Calculated properties

## CrB-type HfPt
DFT-r2SCAN results
elastic constant (C11): 226 GPa
elastic constant (C12): 121 GPa
elastic constant (C13): 174 GPa
elastic constant (C22): 321 GPa
elastic constant (C23): 154 GPa
elastic constant (C33): 302 GPa

## BaMgCo2F8 (space group P-1)
r2SCAN+U results
mean Bader charge (Ba): 1.74 e
mean Bader charge (Mg): 1.80 e
mean Bader charge (Co): 1.52 e
mean Bader charge (F): -0.82 e

## Ra3Bi2O6 (space group I4/mmm)
DFT-r2SCAN results
hole mass (in the ab plane): 0.17 m_e

## RhPt3Al2 (space group Pmc21)
DFT-r2SCAN results
states at the Fermi level per eV per atom of its element (Rh 4d): 0.89
states at the Fermi level per eV per atom of its element (Pt 5d): 0.33
states at the Fermi level per eV per atom of its element (Al 3p): 0.15

## Li2 O13 Ti6 (space group C2/m)
DFT-r2SCAN results
electron mass (at 2° from a): 6.7 m_e
electron mass (along b): 7.3 m_e

## Fe1 Ge1 Na2 S4 (space group I-4)
DFT-r2SCAN results
magnetisation: 0.25 T

## Ca1 I4 Li1 Rb1 (space group P2_1/m)
r2SCAN+rVV10 results
energy above hull: 57 meV/atom
cohesive energy: 3.13 eV/atom
density: 3.96 g/cm³
formation energy with spin-orbit coupling: -1.617 eV/atom

## C7H6NNaO3S2 (space group P2_12_12_1)
r2SCAN+SOC results
r2SCAN gap with the coupling: 2.66 eV

## Ag3 F8 Fe1 (space group P1)
r2SCAN+U results
elastic constant (C44): 9.9 GPa
elastic constant (C55): 8.5 GPa
elastic constant (C66): 6.5 GPa
elastic constant (C14): 0.4 GPa
elastic constant (C15): 2.3 GPa
elastic constant (C16): -1.0 GPa

## Ag1 La1 O1 S1 (space group P4/nmm)
DFT-HSE06 results
computed band gap: 2.38 eV

## Rh6Zn5In (space group Immm)
DFT-r2SCAN results
unscreened plasma energy of free electrons: 6.24 eV
least unscreened plasma energy over polarisations: 6.05 eV
lowest plasmon: 18.72 eV
sunlight absorbed by an opaque piece: 38 %
daylight through a 10 nm film: 28 %
width of hyperbolic range: 0.00 eV

## MoRuRhIr (space group Pmmm)
DFT-r2SCAN results
unscreened plasma energy of free electrons: 6.22 eV
least unscreened plasma energy over polarisations: 6.04 eV
lowest plasmon: 9.79 eV
plasmonic quality −ε1/ε2 at 633 nm: 0.19
sunlight absorbed by an opaque piece: 28 %
daylight through a 10 nm film: 8 %